Calculated properties

- BaLaAl₂O₆ (space group Fm-3m), Sc atom occupying a La lattice site (Sc_La), 1 out of 4: DFT-HSE06 density of states within about 0.4 eV of the Fermi level 0.473 states/eV per atom
- CaPd₃Au₂ (space group P6/mmm), Pt atom occupying a Pd lattice site (Pt_Pd), Pt doping level: 16.7%: r2SCAN+SOC density of states within about 0.4 eV of the Fermi level 0.526 states/eV per atom
- Nb10Sn7 (space group P-31m): WC density of states within about 0.4 eV of the Fermi level 0.661 states/eV per atom
- MgV2O4 (space group I41/amd): r2SCAN+D3(BJ) (remark: not the ground state; doubtful: the cell's symmetry or starting geometry may have kept it from a lower structure) density of states within about 0.4 eV of the Fermi level 0.510 states/eV per atom
- CsCl-type CoSi (space group Pm-3m), Mn substituting for Si, 1 in 16: DFT-r2SCAN density of states within about 0.4 eV of the Fermi level 0.269 states/eV per atom, spin polarisation near the Fermi level -20.62 %, net spin moment of the cell 18.82 μB, largest spin moment on one atom 3.503 μB
- Mg₆CuGa₂ (space group P-62m), neutral Mg-site vacancy (V_Mg) (12-fold site), periodic cell with 27 atoms: DFT (LDA) density of states within about 0.4 eV of the Fermi level 0.371 states/eV per atom
- ScZr₂PdCu₂Al₃ (space group Amm2), Au atom occupying a Pd lattice site (Au_Pd), 1 out of 4: DFT-HSE06 density of states within about 0.4 eV of the Fermi level 0.476 states/eV per atom
- Mo4AlS8 (space group F-43m), In substituting for Mo, 1 in 8: AM05 density of states within about 0.4 eV of the Fermi level 0.304 states/eV per atom, net spin moment of the cell 0.001 μB, largest spin moment on one atom 0.001 μB
- Ga₆N₃P₂As (space group Pm), neutral Li at an interstitial site (Liᵢ), periodic cell with 24 atoms: DFT-HSE06 density of states within about 0.4 eV of the Fermi level 0.109 states/eV per atom
- SrPt₃P (space group C2/m), La atom occupying a Sr lattice site (La_Sr), 1 out of 6: MS-B86bl (remark: doubtful: the cells may differ in a second way, such as a distortion that only some of them made, so their differences needn't come from the stated change) density of states within about 0.4 eV of the Fermi level 0.395 states/eV per atom
- Ag₂AlTeSe₄ (space group P1): DFT-r2SCAN density of states within about 0.4 eV of the Fermi level 0.351 states/eV per atom
- PdGa₄Al (space group I4/mcm), neutral antisite Pd on the Ga sublattice (Pd_Ga), periodic cell with 24 atoms: DFT-r2SCAN density of states within about 0.4 eV of the Fermi level 0.303 states/eV per atom